- ordered Hf0.5Zr0.5O2 (Pc), Al-on-Hf substitution neighboring a Ti-on-Hf substitution, polar orthorhombic phase, Hf and Zr in alternate (001) planes, charge -2, spin 1/2, about C1 symmetry, nucleus: O with 2 Zr at 2.09 to 2.22 Å, 1 Al at 2.10 Å and 1 Ti at 2.12 Å, 2.12 Å from the atom with the most spin: HSE (remark: the sign means little, as η is near 1) quadrupole coupling eQVzz/h of ¹⁷O 0.79 MHz, field-gradient asymmetry η 0.99
- alpha-aluminum(III) oxide, Zn-on-Al substitution neighboring a vacancy on the O sublattice, charge +2, spin 1/2, about C1 symmetry, nucleus: O with 3 Al at 1.84 to 2.03 Å and 1 Zn at 2.01 Å, 2.55 Å from the atom with the most spin: HSE (remark: the sign means little, as η is near 1) quadrupole coupling eQVzz/h of ¹⁷O -4.60 MHz, field-gradient asymmetry η 0.97
- rutile titanium(IV) oxide, Co-on-Ti substitution, charge -2, spin 3/2, about D2h symmetry, nucleus: O with 3 Ti at 1.95 to 1.97 Å, 4.53 Å from the atom with the most spin, mean of 2 alike: r2SCAN on HSE06 geometries quadrupole coupling eQVzz/h of ¹⁷O 1.24 MHz, net spin on the atom (in its Voronoi cell) 0.002 electrons
- A-lanthanum sesquioxide, Mn-on-La substitution, charge 0, spin 2, about C1 symmetry, nucleus: O with 1 Mn at 1.93 Å and 3 La at 2.40 to 2.43 Å, 1.93 Å from the atom with the most spin: r2SCAN on HSE06 geometries quadrupole coupling eQVzz/h of ¹⁷O -3.00 MHz, net spin on the atom (in its Voronoi cell) 0.034 electrons
- alpha-quartz SiO2 (P3221), Hf on Si's site next to Hf on Si's site, charge -1, spin 1/2, about C1 symmetry, nucleus: O with 2 Hf at 1.93 to 1.97 Å, 1.97 Å from the atom with the most spin: PBEsol on HSE06 geometries (remark: the sign means little, as η is near 1) quadrupole coupling eQVzz/h of ¹⁷O 1.49 MHz
- monoclinic hafnium(IV) oxide, Rh interstitial defect, charge +2, spin 1/2, about Ci symmetry, nucleus: O with 3 Hf at 2.04 to 2.12 Å, 4.99 Å from the atom with the most spin, mean of 2 alike: r2SCAN on HSE06 geometries quadrupole coupling eQVzz/h of ¹⁷O -0.63 MHz, net spin on the atom (in its Voronoi cell) 0.004 electrons
- β-gallium sesquioxide (C2/m), Cl-on-O substitution neighboring a Fe-on-Ga substitution, charge +1, spin 5/2, on the O site with 3 Ga at a mean 1.91 Å and the Ga site with 6 O at a mean 2.00 Å, about C1 symmetry, nucleus: O with 3 Ga at 1.87 to 2.13 Å and 1 Fe at 1.94 Å, 1.94 Å from the atom with the most spin: r2SCAN on HSE06 geometries quadrupole coupling eQVzz/h of ¹⁷O -2.26 MHz, net spin on the atom (in its Voronoi cell) 0.150 electrons
- monoclinic zirconium(IV) oxide (P2_1/c), La-on-Zr substitution, charge +2, spin 3/2, about C1 symmetry, nucleus: O with 3 Zr at 2.09 to 2.27 Å and 1 O at 2.31 Å, 8.04 Å from the atom with the most spin: r2SCAN on HSE06 geometries (remark: a lower, rearranged state exists) quadrupole coupling eQVzz/h of ¹⁷O -6.56 MHz, net spin on the atom (in its Voronoi cell) 0.408 electrons
- hafnon (hafnium(IV) silicate), Mn-on-Hf substitution, charge 0, spin 3/2, about C2v symmetry, nucleus: O with 1 Si at 1.64 Å, 1 Mn at 1.91 Å and 1 Hf at 2.19 Å, 1.91 Å from the atom with the most spin, mean of 2 alike: r2SCAN on HSE06 geometries quadrupole coupling eQVzz/h of ¹⁷O 5.30 MHz, net spin on the atom (in its Voronoi cell) -0.032 electrons
- MgO (Fm-3m), Ti on Mg's site next to a vacancy of Mg, charge -1, spin 1/2, about Cs symmetry, nucleus: O with 1 Ti at 2.10 Å and 5 Mg at 2.11 to 2.12 Å, 2.1 Å from the atom with the most spin, mean of 2 alike: r2SCAN on HSE06 geometries quadrupole coupling eQVzz/h of ¹⁷O 0.82 MHz, net spin on the atom (in its Voronoi cell) 0.029 electrons
- zincite (zinc monoxide), S-on-O substitution neighboring a vacancy on the Zn sublattice, charge -1, spin 1/2, about Cs symmetry, nucleus: O with 4 Zn at 1.96 to 1.99 Å, 3.59 Å from the atom with the most spin, mean of 2 alike: r2SCAN on HSE06 geometries (remark: this charge is never the stable one) quadrupole coupling eQVzz/h of ¹⁷O -0.44 MHz, net spin on the atom (in its Voronoi cell) 0.025 electrons
- ZrSiO4 (zirconium(IV) silicate) (I4_1/amd), P-on-Si substitution, charge 0, spin 1/2, about Cs symmetry, nucleus: O with 1 P at 1.55 Å and 2 Zr at 2.24 to 2.35 Å, 4.35 Å from the atom with the most spin, mean of 2 alike: r2SCAN on HSE06 geometries (remark: this charge is never the stable one) quadrupole coupling eQVzz/h of ¹⁷O -5.38 MHz, net spin on the atom (in its Voronoi cell) 0.002 electrons